DFT results

Compound & Space group & System & Method & Remark & Result \\
\hline
an isolated pair of neutral Se and Kr atoms & - & lowest electronic state found, relative to the separate atoms & scalar-relativistic CCSD(T) & not checked against measurements & E_int at R = 3.25 Å 0.066 eV; E_int at R = 3.5 Å 0.011 eV \\
a bilayer of α-In2Se3 (fourfold side down) on α-In2Se3 (fourfold side up) in AcBbA BcCaB stacking & - & under a vertical pressure of 4 GPa, sites lettered from the bottom, anions in capitals & rev-vdW-DF2 & not checked against measurements; a layer's own planes slip at some shifts, so it may keep its form only by symmetry; sensitive to the choice of valence shells & vertical distance between the nearest atomic planes of adjacent layers 2.562 Å \\
otherwise chlorine-covered silicon (001)-(2×1) surface & - & reaction SiH2(g) → SiH2* (addition to dangling bonds; the Si atom bridges the two sites) at the two atoms of one dimer (bare Ge and bare Ge), surface supercell of 2.36 nm² & ωB97M-V//r²SCAN+rVV10 & not checked against measurements; a structure isn't fully relaxed & reaction energy relative to the separated reactants -3.21 eV \\
gas-phase silyl group transfer between CuCl and Si2H6 producing Cu(SiH3) and SiH3Cl & - & - & transition-state theory with Eckart tunneling on ωB97M-V//ωB97X-D3(BJ) & not checked against measurements; overstated, as the saddle lies below the reactants & common logarithm of the limiting high-pressure reaction probability per collision at 100 °C -1.3; common logarithm of the limiting high-pressure reaction probability per collision at 200 °C -1.8; common logarithm of the limiting high-pressure reaction probability per collision at 300 °C -2.2; common logarithm of the limiting high-pressure reaction probability per collision at 400 °C -2.4 \\
the gas-phase reaction InMe2(nBu) → InHMe2 + C4H8 & - & C4H8: 1-butene & ωB97M(2)//PBE0-D3(BJ) & not checked against measurements & ΔH‡_298K for a single step 141.7 kJ mol⁻¹ \\
interstitial H in the subsurface of Si-terminated C54-TiSi2(111) & - & axes a < b < c, 1.5 H atoms/nm², most stable site 2.15 to 4.3 Å deep & BEEF-vdW on rescaled rev-vdW-DF2 geometries & the same calculation in rev-vdW-DF2 missed its lab check on pure metals; the clean surface is partly reconstructed & E_abs(H) vs. ½ H2(g) (exothermic if < 0) 0.77 eV; energy referenced to hydrogen adsorbed on the surface 0.92 eV \\
the gas-phase reaction GaFCl2 → GaFCl + Cl & - & - & a collision-limit estimate on CCSD(T)//PBE0-D3(BJ) & not checked against measurements & upper-bound log10 k(p→∞) at 200 °C, with k in s⁻¹ -27.4; upper-bound log10 k(p→∞) at 300 °C, with k in s⁻¹ -19.7; upper-bound log10 k(p→∞) at 400 °C, with k in s⁻¹ -14.2 \\
a free-standing (-201) film of 6 cation layers cut from θ (C2/m) Al2O3 & - & indexed on a 11.8 × 2.9 × 5.6 Å cell, bare & r²SCAN+rVV10 & not checked against measurements & layer-averaged bond length for cation layer 1 (layer 1 outermost, both faces averaged) 1.829 Å; layer-averaged bond length for cation layer 2 (layer 1 outermost, both faces averaged) 1.836 Å; layer-averaged bond length for cation layer 3 (layer 1 outermost, both faces averaged) 1.850 Å \\
Ni3Si & Pm-3m & hydrogen trapped by the nickel vacancy, nearest neighbors of H: 5 Ni & r2SCAN meta-GGA & not checked against measurements & interstitial H–vacancy binding energy without zero-point correction (positive = attractive) 0.46 eV; binding energy E_b between the vacancy and the H interstitial (zero-point vibrations included, positive if binding is favourable) 0.47 eV \\
RhF5(ads) → RhF4(ads) + F(ads) on the Rh(111) surface & - & - & r²SCAN+rVV10//rev-vdW-DF2 & this method puts whole depositions too far uphill; the slab's lower magnetic state isn't used & ΔE of reaction with adsorbates at infinite separation -0.82 eV \\
θ-CuAl2(001) slab with Al termination and a NH2 adsorbate layer & - & A = 1.46 nm² & optB88-vdW//rev-vdW-DF2 & not checked against measurements; the surface itself rearranges; may be far too high, as forms that rebuild the surface were set aside & E_f per adsorbate at 13.0 nm⁻² (average, referenced to NH3(g) and H2(g)) -0.83 eV \\
aqueous reaction HF + H8O7Si5 (SMILES O[Si]12O[SiH2]O[SiH](O[SiH2]O1)O[SiH2]O2) → H9FO7Si5 (SMILES O[SiH2]O[SiH]1O[SiH2]O[Si](O)(F)O[SiH2]O1) & - & un-ionized molecules at 1 M in pure water, without explicit solvation & ωB97M-V/C-PCM//B3LYP-D4 & checked against only a few measurements & Δ_rG(25 °C) -10.5 kJ mol⁻¹ \\
alpha-Ga2O3 & R-3c & B on Ga's site, neutral, B relaxed off the site, 1e20 defects/cm³ & HSE06 (partly with r²SCAN force constants) + T-matrix and Boltzmann transport & the same calculation in r2SCAN missed its lab check; the change in the bonds probably reaches beyond the atoms calculated & κ_lat perpendicular to c at room temperature 12.0 W m-1 K-1; phonon thermal conductivity parallel to the c-axis at room temperature 13.1 W m-1 K-1 \\
AlN & - & Fe_{Al} defect, lowest-energy structure taken separately for each charge & HSE06 hybrid DFT & not checked against measurements & Fermi level above E_V at which the stable charge state changes between 0 and -1, for a hydrostatic volume change of -1.5% 3.410 eV; Fermi level above E_V at which the stable charge state changes between 0 and -1, for a hydrostatic volume change of +1.5% 3.316 eV; ε(0/-1) − E_VBM at -2% biaxial (001) strain 3.635 eV; ε(0/-1) − E_VBM at +2% biaxial (001) strain 3.065 eV; defect level E(0/-1) − E_v, uniaxially stressed along [100] to -1% strain 3.410 eV; defect level E(0/-1) − E_v, uniaxially stressed along [100] to +1% strain 3.316 eV \\
amorphous SiO2 with 1.4 free OH per nm² & - & ligand transfer O* + PCl3 → O-PCl2* + Cl*, which hands Cl to a top Si atom (originally bonded to 4 O), cell area 1.45 nm² & ωB97M-V//r²SCAN+rVV10 with a CCSD(T) cluster correction & not checked against measurements; one patch of a glass that a learned potential made; the site is in a strained three-membered ring; the surface is metastable, as it has a lower form & E_a from the adsorbed state 1.70 eV; transition-state energy vs. reactants at infinite separation 1.18 eV; reverse activation barrier, E_a,rev 2.79 eV; overall energy barrier (largest energy rise from any state to any later state) 1.70 eV \\
a-InGaZnO (In:Ga:Zn = 2:1:2) & - & O atom (bonded to 2 In and 2 Zn; 3.30 Å from the defect) at an O vacancy holding one H (charge -1; as H on metal; the missing O was bonded to 2 In and 2 Zn; nearest metals In at 2.2 Å, In at 2.2 Å, Zn at 2.5 Å, Zn at 2.9 Å and Zn at 3.0 Å) & HSE06 on r²SCAN geometries & such values missed their lab check; a learned potential made the glass; it may ionize in a larger cell; metals trap two of the electrons, and in HSE06 such forms are almost never as stable as charge +1; includes a lasting rearrangement of the glass & oxygen-17 quadrupolar coupling C_Q 2.43 MHz \\
loss of H2O from GeCl2(OH2) to give GeCl2 in the gas phase & - & - & r²SCAN-D4//ωB97X-D3(BJ) & not checked against measurements & BDE at 0 K 0.57 eV \\
gaseous HfCp2(NH2) & - & name: amidobis(cyclopentadienyl)hafnium & binary-encounter-Bethe (BEB) theory on Hartree-Fock orbitals with an ωB97M-V threshold & not checked against measurements; Hartree-Fock's electronic state may differ from DFT's & electron-impact ionisation rate coefficient for Maxwellian electrons at kT = 2 eV 2.9e-15 m³/s; electron-impact ionisation rate coefficient for Maxwellian electrons at kT = 3 eV 1.3e-14 m³/s; electron-impact ionisation rate coefficient for Maxwellian electrons at kT = 5 eV 5.6e-14 m³/s; electron-impact ionisation rate coefficient for Maxwellian electrons at kT = 10 eV 2.3e-13 m³/s \\
amorphous oxide of In and Zn in the atomic ratio 1:2 & - & Zn atom (bonded to 4 O at 1.92 to 2.11 Å) (the higher in coupling of 2 such), melt-quench model no. 1, without defects & r2SCAN meta-GGA & such values missed their lab check; a learned potential made the glass & ⁶⁷Zn quadrupolar coupling constant C_Q 17.4 MHz; EFG asymmetry parameter η 0.84 \\
Ir & Fm-3m & Sb on Ir's site & PBEsol + defect scattering theory & - & residual resistivity increase per at.% of defects, dilute limit 4.23 μΩ cm per at.% \\
gas-phase reaction ZnHCl → ZnCl + H & - & - & a collision-limit estimate on ωB97M-V//PBE0-D3(BJ) & not checked against measurements & upper-bound log10 k(p→∞) at 200 °C, with k in s⁻¹ -20.7; upper-bound log10 k(p→∞) at 300 °C, with k in s⁻¹ -14.2; upper-bound log10 k(p→∞) at 400 °C, with k in s⁻¹ -9.6 \\
undercoordinated Si atom with one dangling bond and one bond each to Ge, O and Si in the vicinity of the interface of SiO2 with strained Si0.5Ge0.5(001) lattice-matched to Si & - & 0.7 Å into the Si0.5Ge0.5 from interface 2, total charge 0, reaction: Si• + H2 → Si-H + H & RPBE & one path at one site in one model; the released atom ends up bonded, not free; the same calculation in HSE06 missed its lab check & ΔE_IS vs. DB⁰ + H2(g) 0.85 eV; energy at the top of the minimum-energy path relative to the unreacted neutral dangling bond and isolated H2 1.18 eV; ΔE of reaction, isolated reactants to isolated products 1.46 eV \\
t-phase (P42/nmc) Hf0.5Zr0.5O2 with Y and Ce dopants on 12.5% and 6.25% of the cation sites and compensating vacancies on 3.12% of the O sublattice & - & zero pressure, one Hf13Zr13Y4Ce2O62 SQS & r²SCAN+rVV10 & this method missed its lab check; the tetragonal cell is distorted, and is tetragonal only on average; nearer to cubic than to tetragonal & mean static dielectric constant at fixed strain 27.2; lowest principal clamped static permittivity ε^S 25.8; intermediate principal component of the static permittivity tensor (clamped) 26.8; highest principal static relative permittivity at constant strain 28.9 \\
SiF3* → SiF2* + F* on the Si-terminated TaSi2(10-12) surface & - & - & harmonic transition-state theory on RPBE//rev-vdW-DF2 & - & log10(k_f/s⁻¹) at 200 °C 9.3; log10(k_f/s⁻¹) at 300 °C 10.1; log10(k_f/s⁻¹) at 400 °C 10.6 \\
breakdown of Al(CH3)2ClF already adsorbed on Al/Rh-terminated RhAl(110) into Al(CH3)ClF* and CH3* & - & - & r²SCAN+rVV10//rev-vdW-DF2 & this method puts whole depositions too far uphill & ΔE of reaction with adsorbates at infinite separation -0.54 eV \\
clean (100)-oriented TiN surface & - & tricarbonyl(2,3-dimethylbutadiene)ruthenium adsorbed on a full inhibitor layer of butanal (bound by butanal → C4H7O* + ½ H2; 5.6 per nm²), less one molecule per cell,, supercell area of 1.78 nm² & r²SCAN+rVV10 & its electronic state is in doubt & closest H···H contact between the adsorbed molecule and the inhibitor layer 2.15 Å; height of the precursor Ru atom above the topmost heavy atom of the undisturbed layer 1.5 Å; total Bader charge of the adsorbed molecule -0.01 e \\
cleavage of the Si–N bond of the silicon nitride cluster model SiF3-NHSiH3 by HCl in aqueous solution & - & associative reaction path, 1 M etchant as a preformed complex, 3 added explicit waters & r²SCAN-D4/SMD//B3LYP-D4 & this method missed its lab check; ωB97M-V's Si-N barriers are far below those from measured etch rates & Gibbs energy of activation at 25 °C taken as the largest increase from the reactants or any preceding minimum on or off the reaction path 65.6 kJ mol⁻¹; log10(k_Eyring/s⁻¹) per bond at 25 °C with 1 mol/L pre-associated etchant 1.3 \\
beta-Si3N4 & - & P_{Si} defect, defects of charge +1 at 1×10²⁰ cm⁻³, no scattering by free electrons or holes, mean over crystal directions & r²SCAN + T-matrix and Boltzmann transport & this method missed its lab check on dopants that give free carriers; the defect's scattering is probably a little low; this method makes the pure crystal's conductivity far too high & κ_lat at room temperature with boundary scattering (L = 20 nm) 23.9 W m-1 K-1; κ_lat at room temperature with boundary scattering (L = 100 nm) 61.2 W m-1 K-1; κ_lat at room temperature with boundary scattering (L = 1000 nm) 130 W m-1 K-1 \\
CsCl-type RuSi & Pm-3m & - & optB88-vdW & - & percentage deviation of the relaxed volume from the rev-vdW-DF2 result 1.5 % \\
pristine (-111) facet of m-HfO2 & - & C atom (in C9H24HfN3; bonded to 2 H, N and C; one of 3 alike) of the adsorbed product of the step Hf(NEtMe)4 → Hf(NEtMe)3* + NEtMe*, θ = 0.76 nm⁻² & HSE06 ΔSCF on r²SCAN+rVV10 geometries & not checked against measurements; the product may have lower forms & C 1s chemical shift referenced to the carbon atom bonded to 2 H, N and C in the free tetrakis(ethylmethylamido)hafnium molecule 0.16 eV \\
an isolated pair of neutral C and Hf atoms & - & lowest electronic state found, relative to the separate atoms & scalar-relativistic MP2 & not checked against measurements; lacks spin-orbit coupling, which matters here; less sure, as one determinant describes the pair poorly & E_int at R = 1.1 Å 20.80 eV \\
gas-phase reaction GeMe(NH2)3 → Ge(NH2)3 + Me & - & - & PBE0-D3(BJ) & - & bond dissociation enthalpy (BDE) at 298 K 313.5 kJ mol⁻¹; ΔS(298 K, 1 bar) for the reaction 157 J/(mol K) \\